reaction of Ni(CO)4(g) with 2 O2(g) to give Ni(s) and 4 CO2(g) by RPBE//rev-vdW-DF2 (remark: this method missed its lab check, putting depositions too far uphill) -> ΔE_elec of reaction -9.59 eV, reaction free energy ΔG(T = 200 °C, pi = 1 bar for each gas) -9.69 eV, reaction free energy ΔG(T = 300 °C, pi = 1 bar for each gas) -9.73 eV, reaction free energy ΔG(T = 400 °C, pi = 1 bar for each gas) -9.77 eV
reaction 2 MoOCl4(g) + 2 SiH3CH3(g) → MoSi2(s) + MoO2Cl2(g) + 3 Cl2(g) + 3 H2(g) + 2 CH3(g) by r2SCAN+rVV10//rev-vdW-DF2 (remark: this method missed its lab check, putting depositions too far uphill) -> ΔE_elec of reaction 9.15 eV, reaction free energy ΔG(T = 200 °C, pi = 1 bar for each gas) 5.83 eV, reaction free energy ΔG(T = 300 °C, pi = 1 bar for each gas) 5.22 eV, reaction free energy ΔG(T = 400 °C, pi = 1 bar for each gas) 4.61 eV
the reaction Co(Me-amd)2(g) + 5/4 SiH4(g) → Co(s) + 5/4 [CH3][N]1[SiH]2[N]([CH3])[C]12[CH3](g) + 3/2 CH2NH(g) + 3/2 CH4(g), Me-amd: N,N'-dimethylacetamidinate by r2SCAN+rVV10//rev-vdW-DF2 (remark: this method missed its lab check, putting depositions too far uphill) -> ΔE_elec of reaction -0.05 eV, reaction free energy ΔG(T = 200 °C, pi = 1 bar for each gas) -1.40 eV, reaction free energy ΔG(T = 300 °C, pi = 1 bar for each gas) -1.70 eV, reaction free energy ΔG(T = 400 °C, pi = 1 bar for each gas) -1.99 eV
WF6(g) + 3 CH3CH2OH(g) → W(s) + 3 CH3CHO(g) + 6 HF(g) by rev-vdW-DF2 (remark: this method missed its lab check, putting depositions too far uphill) -> ΔE_elec of reaction 5.40 eV, reaction free energy ΔG(T = 200 °C, pi = 1 bar for each gas) 1.47 eV, reaction free energy ΔG(T = 300 °C, pi = 1 bar for each gas) 0.74 eV, reaction free energy ΔG(T = 400 °C, pi = 1 bar for each gas) 0.01 eV
the reaction Mo(C6H6)2(g) + 9 CH3OH(g) → Mo(s) + 9 CO(g) + 12 CH4(g) by RPBE//rev-vdW-DF2 (remark: this method missed its lab check, putting depositions too far uphill) -> ΔE_elec of reaction -2.95 eV, reaction free energy ΔG(T = 200 °C, pi = 1 bar for each gas) -11.63 eV, reaction free energy ΔG(T = 300 °C, pi = 1 bar for each gas) -13.18 eV, reaction free energy ΔG(T = 400 °C, pi = 1 bar for each gas) -14.72 eV
reaction 1/2 [ScBr3]2(g) + 5/2 SiH3N(CH3)2(g) → ScSi(s) + 5/2 CH3NCH2(g) + 3/2 SiBr2(g) + 5 H2(g) by RPBE//rev-vdW-DF2 (remark: this method missed its lab check, putting depositions too far uphill) -> ΔE_elec of reaction 6.35 eV, reaction free energy ΔG(T = 200 °C, pi = 1 bar for each gas) 2.05 eV, reaction free energy ΔG(T = 300 °C, pi = 1 bar for each gas) 1.30 eV, reaction free energy ΔG(T = 400 °C, pi = 1 bar for each gas) 0.53 eV
reaction Cu(hfac)(vtms)(g) + 7 (CH3)2NNH2(g) → Cu(s) + vtms(g) + 7 CH3NCH2(g) + 3 HCN(g) + 2 CO(g) + 13/2 H2(g) + 2 N2(g) + 6 HF(g), hfac: hexafluoroacetylacetonate, vtms: vinyltrimethylsilane, SiC5H12 by rev-vdW-DF2 (remark: this method missed its lab check, putting depositions too far uphill) -> ΔE_elec of reaction 6.73 eV, reaction free energy ΔG(T = 200 °C, pi = 1 bar for each gas) -9.99 eV, reaction free energy ΔG(T = 300 °C, pi = 1 bar for each gas) -12.90 eV, reaction free energy ΔG(T = 400 °C, pi = 1 bar for each gas) -15.84 eV
reaction Ti(CH3)2Cp2(g) + 2 SiHCl3(g) + 18 H2(g) → TiSi2(s) + 12 CH4(g) + 6 HCl(g) by RPBE//rev-vdW-DF2 (remark: this method missed its lab check, putting depositions too far uphill) -> ΔE_elec of reaction -10.61 eV, reaction free energy ΔG(T = 200 °C, pi = 1 bar for each gas) -7.31 eV, reaction free energy ΔG(T = 300 °C, pi = 1 bar for each gas) -7.11 eV, reaction free energy ΔG(T = 400 °C, pi = 1 bar for each gas) -6.86 eV
reaction Pt(acac)2(g) + 6 H2O(g) → Pt(s) + 10 CO(g) + 13 H2(g), acac: acetylacetonate by rev-vdW-DF2 (remark: this method missed its lab check, putting depositions too far uphill) -> ΔE_elec of reaction 15.26 eV, reaction free energy ΔG(T = 200 °C, pi = 1 bar for each gas) 1.80 eV, reaction free energy ΔG(T = 300 °C, pi = 1 bar for each gas) -0.37 eV, reaction free energy ΔG(T = 400 °C, pi = 1 bar for each gas) -2.55 eV
the reaction Ni(iPr-amd)2(g) + 1/2 [Al(N(CH3)2)3]2(g) → NiAl(s) + 2 CH3CH(CH3)NC(CH3)NC(CH3)CH3(g) + 3/2 HN(CH3)2(g) + 3/2 CH3NCH2(g) + H2(g), iPr-amd: N,N'-diisopropylacetamidinate by RPBE//rev-vdW-DF2 (remark: this method missed its lab check, putting depositions too far uphill) -> ΔE_elec of reaction 1.05 eV, reaction free energy ΔG(T = 200 °C, pi = 1 bar for each gas) -3.19 eV, reaction free energy ΔG(T = 300 °C, pi = 1 bar for each gas) -3.97 eV, reaction free energy ΔG(T = 400 °C, pi = 1 bar for each gas) -4.74 eV
the reaction Ru(Me-amd)2(CO)2(g) + 1/3 O3(g) → Ru(s) + 2 CH3NC(CH3)NCH2(g) + 2 CO(g) + H2O(g), Me-amd: N,N'-dimethylacetamidinate by RPBE//rev-vdW-DF2 (remark: this method missed its lab check, putting depositions too far uphill) -> ΔE_elec of reaction 0.91 eV, reaction free energy ΔG(T = 200 °C, pi = 1 bar for each gas) -2.04 eV, reaction free energy ΔG(T = 300 °C, pi = 1 bar for each gas) -2.60 eV, reaction free energy ΔG(T = 400 °C, pi = 1 bar for each gas) -3.15 eV
reaction 1/2 Ni(s) + HI(g) → 1/2 NiI2(s) + 1/2 H2(g) by RPBE//rev-vdW-DF2 (remark: not checked against measurements) -> ΔE_elec of reaction -0.14 eV, reaction free energy ΔG(T = 200 °C, pi = 1 bar for each gas) 0.31 eV, reaction free energy ΔG(T = 300 °C, pi = 1 bar for each gas) 0.40 eV, reaction free energy ΔG(T = 400 °C, pi = 1 bar for each gas) 0.48 eV
the reaction 1/2 [NiCl2]2(g) + 6 SiH3Cl(g) → NiSi2(s) + 4 SiH2Cl2(g) + 5 H2(g) by r2SCAN+rVV10//rev-vdW-DF2 (remark: this method missed its lab check, putting depositions too far uphill) -> ΔE_elec of reaction -3.87 eV, reaction free energy ΔG(T = 200 °C, pi = 1 bar for each gas) -4.90 eV, reaction free energy ΔG(T = 300 °C, pi = 1 bar for each gas) -5.09 eV, reaction free energy ΔG(T = 400 °C, pi = 1 bar for each gas) -5.28 eV
reaction 5 MoCl5(g) + 3/2 Si2Cl6(g) + 17 H2(g) → Mo5Si3(s) + 34 HCl(g) by r2SCAN+rVV10//rev-vdW-DF2 (remark: this method missed its lab check, putting depositions too far uphill) -> ΔE_elec of reaction 7.41 eV, reaction free energy ΔG(T = 200 °C, pi = 1 bar for each gas) 0.21 eV, reaction free energy ΔG(T = 300 °C, pi = 1 bar for each gas) -1.29 eV, reaction free energy ΔG(T = 400 °C, pi = 1 bar for each gas) -2.76 eV
ZrBr4(g) + 4 SiH3CH3(g) → ZrSi2(s) + 2 SiBr2(g) + 4 H2(g) + 4 CH4(g) by r2SCAN+rVV10//rev-vdW-DF2 (remark: this method missed its lab check, putting depositions too far uphill) -> ΔE_elec of reaction 2.57 eV, reaction free energy ΔG(T = 200 °C, pi = 1 bar for each gas) -0.08 eV, reaction free energy ΔG(T = 300 °C, pi = 1 bar for each gas) -0.63 eV, reaction free energy ΔG(T = 400 °C, pi = 1 bar for each gas) -1.17 eV
the reaction 9/2 [Cu(iPr-amd)]2(g) + 9 [Al(CH3)2Cl]2(g) → Cu9Al4(s) + 9 Al(iPr-amd)Cl2(g) + 5 Al(CH3)3(g) + 21 CH3(g), iPr-amd: N,N'-diisopropylacetamidinate by rev-vdW-DF2 (remark: this method missed its lab check, putting depositions too far uphill) -> ΔE_elec of reaction 28.65 eV, reaction free energy ΔG(T = 200 °C, pi = 1 bar for each gas) 10.50 eV, reaction free energy ΔG(T = 300 °C, pi = 1 bar for each gas) 7.19 eV, reaction free energy ΔG(T = 400 °C, pi = 1 bar for each gas) 3.93 eV